ZnNi2Mn(100) surface (I4/mmm), 3.7 Å thick film by r2SCAN => E_vac − EF 4.4 eV